DFT results

Ta(NH2)(HI)I3 adsorbed on the N-terminated (10-11) surface of ε-TaN was studied in rev-vdW-DF2 (remark: this method missed its lab check; some starts fell apart, so it may be short-lived), where its formation energy referenced to solid Ta and gas-phase HI, NH3 and H2 equals -7.47 eV.

Rh(Me-amd)(CO) adsorbed on Si-terminated MnP-type RhSi(011) (axes b < a < c) (Me-amd: N,N'-dimethylacetamidinate) was studied in r²SCAN+rVV10//rev-vdW-DF2 (remark: the same calculation in rev-vdW-DF2 missed its lab check), where its formation energy E_f with respect to solid rhodium and gaseous CH4, NH3, H2O and H2 equals 4.53 eV.

an O vacancy near the interface of amorphous HfO2 on amorphous InGa3Zn2O8 (0.2 Å into the amorphous HfO2 from interface 1, at a site bonded to 2 Hf + 1 In, Fermi level at the VBM of amorphous InGa3Zn2O8, against O2 molecules) was studied in HSE (remark: one site in one model; includes a wider rearrangement of the stack; a lower structure may be missing; not checked against measurements), where its ΔEf, charge state +2 equals -3.72 eV.

N on O's site in amorphous InGaZnO4 (at an O site originally bonded to Ga at 1.86 Å, Zn at 1.97 Å, In at 2.21 Å, Fermi level at the conduction band minimum, against ½N2 and ½O2) was studied in r²SCAN (remark: a learned potential made the glass; not checked against measurements, and a related check on crystals missed; one site in one model), where its ΔEf (charge +1) equals 5.09 eV and its ΔEf (charge -1) equals 4.01 eV.

Within rev-vdW-DF2, the SiCl(CH3)2/Co(0001) adsorption system (remark: this method missed its lab check; some starts fell apart, so it may be short-lived) is found to have a ΔE_form (ref. CH4(g), SiH4(g), HCl(g), H2(g)) of -1.64 eV.

adsorbed SiCl2CH3 on Ni/Si-terminated NiSi(111) was studied in rev-vdW-DF2 (remark: this method missed its lab check), where its ΔE_form (ref. CH4(g), SiH4(g), HCl(g), H2(g)) equals -2.63 eV.

Within RPBE//rev-vdW-DF2, CH2C(O)CHCHCHC adsorbed on Rh(211) (remark: the same calculation in rev-vdW-DF2 missed its lab check) is found to have a formation energy w.r.t. CH4(g) + H2O(g) + H2(g) of 7.72 eV.

Within optB88-vdW//rev-vdW-DF2, CH3N(CH)CH3 adsorbed on Al-terminated Al3Ti(110) (remark: the same calculation in rev-vdW-DF2 missed its lab check) is found to have a formation energy w.r.t. CH4(g) + NH3(g) + H2(g) of 2.72 eV.

SiI(ads) on Mo3Si(110) with Si termination was studied in r²SCAN+rVV10//rev-vdW-DF2 (remark: the same calculation in rev-vdW-DF2 missed its lab check), where its formation energy w.r.t. SiH4(g) + HI(g) + H2(g) equals -1.62 eV.

Within DD-PBE0, Cl_i in a-In-Ga-Zn-O (In:Ga:Zn = 1:1:4) (at a site where it relaxes in charge state -1 to a chloride ion with Cl–Zn bond lengths of 2.49, 2.59 and 2.60 Å, Fermi level at the CBM, relative to ½Cl2) (remark: a learned potential made the glass; not checked against measurements; one site in one model) is found to have a ΔEf (charge -1) of -1.27 eV.

Within optB88-vdW//rev-vdW-DF2, SiBrCl adsorbed on Si-terminated tetragonal WSi2(112) (remark: the same calculation in rev-vdW-DF2 missed its lab check) is found to have a ΔE_form (ref. HCl(g), SiH4(g), HBr(g), H2(g)) of -2.48 eV.

Within rev-vdW-DF2, TiHCl adsorbed on N/Ti-terminated TiN(100) (remark: this method missed its lab check) is found to have a formation energy from bulk Ti and gaseous HCl of -1.72 eV.